DFT results

Crystal; Space group; Case; Functional; Remark; Result
IGZO; P2/m; Oᵢ, cation-ordered structure, total magnetic moment 0 μB for q = +2 and 1 μB for q = +1; HSE; "from an extrapolated curve; such values missed their lab check"; "Franck–Condon energy E_FC in final charge state +2, from the ground-state geometry of initial charge state +1 2.04 eV; Franck–Condon energy E_FC in final charge state +1, from the ground-state geometry of initial charge state +2 4.36 eV"
monoclinic hafnium oxide; P2₁/c; Be_Hf, net spin moment: 1 μB for charge -1, 0 μB for charge -2; DD-r2SCAN; "it has rearranged away from the named sites; one charge is never the lowest (negative U); from an extrapolated curve; such values missed their lab check"; "Franck–Condon energy E_FC in final charge state -1, from the ground-state geometry of initial charge state -2 1.24 eV; Huang–Rhys factor S for relaxation in charge state -1 from the geometry of charge state -2 37"
alpha-quartz silica; P3₂21; Ir_Si, net spin moment: 2 μB for charge -1, 1 μB for charge -2; r²SCAN; such values missed their lab check; "Franck–Condon energy E_FC in final charge state -1, from the ground-state geometry of initial charge state -2 1.06 eV; Huang–Rhys factor S for relaxation in charge state -1 from the geometry of charge state -2 33; ħΩ (charge -1, -1/-2 configuration coordinate) 24 meV; Franck–Condon energy E_FC in final charge state -2, from the ground-state geometry of initial charge state -1 1.16 eV; Huang–Rhys factor S for relaxation in charge state -2 from the geometry of charge state -1 35; ħΩ (charge -2, -1/-2 configuration coordinate) 26 meV"
zinc-blende Si₀.₅Ge₀.₅; -; V_Si, atomically ordered alloy, net magnetization 2 μB/cell (q = -2), 1 μB/cell (q = -3); r²SCAN; "the spin is unsure; one charge would lose its carrier to a band; such values missed their lab check"; "Franck–Condon energy E_FC in final charge state -2, from the ground-state geometry of initial charge state -3 0.08 eV; Huang–Rhys factor S for relaxation in charge state -2 from the geometry of charge state -3 6.1; ħΩ (charge -2, -2/-3 configuration coordinate) 13 meV; Franck–Condon energy E_FC in final charge state -3, from the ground-state geometry of initial charge state -2 0.07 eV; Huang–Rhys factor S for relaxation in charge state -3 from the geometry of charge state -2 4.5; ħΩ (charge -3, -2/-3 configuration coordinate) 14 meV"